Task: estimate the GGA-PBE result for rhombohedral barium titanate.
Answer: ε(0) 32.7
In experiments on it, the static permittivity is 500 (trigonal, 173 to 203 K, approximate, below 1e8 Hz).